Mg2ZnO3 (magnesium zinc oxide) (Fddd, #70)
functional: r2SCAN+rVV10
density: 4.79 g/cm3
signed distance to the hull of all other phases (positive above): 24 meV atom⁻¹
E_coh per atom: 4.86 eV per atom

ZrMo3N6 (zirconium molybdenum nitride) (Pmn21, #31)
functional: r²SCAN
density: 7.13 g/cm3
signed distance to the hull of all other phases (positive above): -53 meV atom⁻¹
E_coh per atom: 6.00 eV per atom
Fermi-level density of states: 0.01 per eV per atom

antiperovskite Co3InN
functional: r²SCAN
density: 9.10 g/cm3
signed distance to the hull of all other phases (positive above): 41 meV atom⁻¹
E_coh per atom: 4.27 eV per atom
Fermi-level density of states: 0.31 per eV per atom

Ca9Sc2O12 (calcium scandium oxide) (C2/m, #12)
functional: HSE
density: 3.43 g/cm3

Sr3MgCdSb2Te2 (R3m)
functional: r2SCAN+rVV10
density: 5.00 g/cm3
signed distance to the hull of all other phases (positive above): 0 meV atom⁻¹
E_coh per atom: 3.52 eV per atom

Hf2V4Al3C3 (hafnium vanadium aluminum carbide) (C2/c, #15)
functional: r²SCAN
density: 7.21 g/cm3
signed distance to the hull of all other phases (positive above): -28 meV atom⁻¹
E_coh per atom: 6.12 eV per atom
Fermi-level density of states: 0.50 per eV per atom

SrSb(HTeO6)(OH)F (P21/c)
functional: r²SCAN
density: 4.85 g/cm3
signed distance to the hull of all other phases (positive above): 26 meV atom⁻¹
E_coh per atom: 4.18 eV per atom

Sc8Zr16AuC20SCl6 (P3m1, #156)
functional: r²SCAN
density: 5.33 g/cm3
E_coh per atom: 6.77 eV per atom
Fermi-level density of states: 0.095 per eV per atom

LiCuO2 (R-3m)
functional: r²SCAN
density: 4.97 g/cm3
signed distance to the hull of all other phases (positive above): 20 meV atom⁻¹
E_coh per atom: 4.05 eV per atom

NaSn2Sb2 (sodium tin antimonide) (C2/m, #12)
functional: r2SCAN+rVV10
density: 5.53 g/cm3
E_coh per atom: 2.93 eV per atom
Fermi-level density of states: 0.409 per eV per atom

delafossite AgAlO2 (R-3m, #166)
functional: r²SCAN
density: 6.30 g/cm3
signed distance to the hull of all other phases (positive above): -59 meV atom⁻¹
E_coh per atom: 5.21 eV per atom

NaHfIr4AlSi2 (P4/mmm, #123)
functional: r²SCAN
density: 12.14 g/cm3
signed distance to the hull of all other phases (positive above): 64 meV atom⁻¹
E_coh per atom: 6.24 eV per atom
Fermi-level density of states: 0.17 per eV per atom

BiSbSe3 (R3m, #160)
functional: r2SCAN+rVV10
density: 6.69 g/cm3
signed distance to the hull of all other phases (positive above): 14 meV atom⁻¹
E_coh per atom: 3.04 eV per atom

Ca15Zn4BeO20 (calcium zinc beryllium oxide) (P1, #1)
functional: r2SCANh
density: 3.82 g/cm3

TiRh3Ga2 (P-3m1)
functional: r²SCAN
density: 9.90 g/cm3
signed distance to the hull of all other phases (positive above): 31 meV atom⁻¹
E_coh per atom: 5.29 eV per atom
Fermi-level density of states: 0.65 per eV per atom

OsW7O24 (P1)
functional: HSE
density: 7.03 g/cm3
signed distance to the hull of all other phases (positive above): 26 meV atom⁻¹

Ti4GaGe (Pmma)
functional: r²SCAN
density: 5.86 g/cm3
signed distance to the hull of all other phases (positive above): 29 meV atom⁻¹
E_coh per atom: 4.78 eV per atom
Fermi-level density of states: 0.81 per eV per atom

Al4CO4 (Cmc21)
functional: r2SCAN+rVV10
density: 2.76 g/cm3
signed distance to the hull of all other phases (positive above): 27 meV atom⁻¹
E_coh per atom: 6.32 eV per atom

Mn5B2As (I4/mcm, #140)
functional: r²SCAN
density: 7.24 g/cm3
E_coh per atom: 4.22 eV per atom
Fermi-level density of states: 0.605 per eV per atom

Ag2CdGeS4 (Pna21)
functional: r2SCAN+rVV10
density: 4.84 g/cm3
signed distance to the hull of all other phases (positive above): -12 meV atom⁻¹
E_coh per atom: 3.44 eV per atom
experiment: density = 4.827 g/cm³ (orthorhombic, Pna2_1, X-ray density)

Zr3O3N2 (C2/c, #15)
functional: r²SCAN
density: 5.73 g/cm3
signed distance to the hull of all other phases (positive above): 140 meV atom⁻¹
E_coh per atom: 7.16 eV per atom

K2BaSiTe4 (P-421c)
functional: r2SCAN+rVV10
density: 4.34 g/cm3
signed distance to the hull of all other phases (positive above): 19 meV atom⁻¹
E_coh per atom: 3.45 eV per atom

PtGe2O6 (Pbcn)
functional: r²SCAN
density: 8.31 g/cm3
signed distance to the hull of all other phases (positive above): 45 meV atom⁻¹
E_coh per atom: 4.76 eV per atom

Ba4CuScHf2O9Te (P4/nmm)
functional: r²SCAN
density: 7.16 g/cm3
E_coh per atom: 6.32 eV per atom

SrO (P63/mmc)
functional: r²SCAN
density: 5.00 g/cm3
signed distance to the hull of all other phases (positive above): 53 meV atom⁻¹
E_coh per atom: 5.24 eV per atom
experiment: SrO (Fm-3m): cohesive energy = 5.2 eV per atom (atomization enthalpy at 298 K, from measured heats, thermochemical cycle); SrO (cubic, Fm-3m): density = 4.99 g/cm³ (single crystal, 300 K)

Pt8Cu intermetallic (I4/mmm, #139)
functional: r²SCAN
density: 20.09 g/cm3
signed distance to the hull of all other phases (positive above): 15 meV atom⁻¹
E_coh per atom: 5.54 eV per atom
Fermi-level density of states: 1.07 per eV per atom

PbMo2O5(SeO3)2 (P-1, #2)
functional: r2SCAN+rVV10
density: 5.23 g/cm3
signed distance to the hull of all other phases (positive above): 3 meV atom⁻¹
E_coh per atom: 4.81 eV per atom

CsCu6O8 (Immm)
functional: r²SCAN
density: 3.21 g/cm3
signed distance to the hull of all other phases (positive above): 96 meV atom⁻¹
E_coh per atom: 3.84 eV per atom
Fermi-level density of states: 0.22 per eV per atom

Pr23Mg4Pt7 intermetallic (P63mc, #186)
functional: r²SCAN
density: 7.48 g/cm3
signed distance to the hull of all other phases (positive above): -5 meV atom⁻¹
Fermi-level density of states: 0.89 per eV per atom

ScInSe2 (scandium indium selenide) (P63/mmc, #194)
functional: r2SCAN+rVV10
density: 5.30 g/cm3
signed distance to the hull of all other phases (positive above): 32 meV atom⁻¹
E_coh per atom: 4.43 eV per atom

Ti3Mo2GeC4 (P63/mmc)
functional: GGA-PBEsol
density: 6.85 g/cm3
signed distance to the hull of all other phases (positive above): 18 meV atom⁻¹
Fermi-level density of states: 0.44 per eV per atom

Sr3Sc4O9 (strontium scandium oxide) (R3, #146)
functional: r²SCAN
density: 4.45 g/cm3
signed distance to the hull of all other phases (positive above): 39 meV atom⁻¹
E_coh per atom: 6.47 eV per atom